Computed values

tetragonal Hf$_{4}$N$_{3}$ (I4/mmm) by PBE -> calculated band gap E$_{g}$ 0.0 eV
orthorhombic InB$_{4}$Ge (Pmmm), with the lattice vectors of CdB$_{4}$Ge by PBE -> calculated band gap E$_{g}$ 0.0 eV
cubic AuLi$_{2}$Sb (F$\bar{4}$3m), uniaxially strained by +0.8% along [111] by PBEsol -> calculated band gap E$_{g}$ 0.0 eV
rhombohedral KO$_{3}$Br (R3m), [0001], [11$\bar{2}$0] shear strain component = +4.5% by r²SCAN -> calculated band gap E$_{g}$ 4.0 eV
trigonal NbTaCN (P3m1) by PBE -> calculated band gap E$_{g}$ 0.0 eV
orthorhombic ordered Si$_{0.5}$Ge$_{0.5}$O$_{2}$ (Cmmm) by PBEsol -> calculated band gap E$_{g}$ 2.8 eV
hexagonal AlBN$_{2}$ (P$\bar{6}$m2) by PBE+D3(BJ) -> calculated band gap E$_{g}$ 2.3 eV
cubic perovskite MoPbO$_{3}$ (Pm$\bar{3}$m) by LDA -> calculated band gap E$_{g}$ 0.0 eV
HfPtS2Se2 (Pm), +4.5% shear strain between [010] and [100] by HSE06@PBE -> calculated band gap E$_{g}$ 0.8 eV
monoclinic ordered WGe$_{0.8}$Si$_{1.2}$ (Cm), (001) biaxial strain, ε = -1% by PBEsol -> calculated band gap E$_{g}$ 0.0 eV
hexagonal Sr$_{2}$CsAsCl$_{2}$ (P$\bar{6}$m2), [0001], [1$\bar{1}$00] shear strain component = +1.5% by HSE06@PBE -> calculated band gap E$_{g}$ 1.2 eV
tetragonal Cu$_{2}$LiNaSe$_{2}$ (P4mm), uniaxially strained by +3% along [001] by HSE06 -> calculated band gap E$_{g}$ 1.5 eV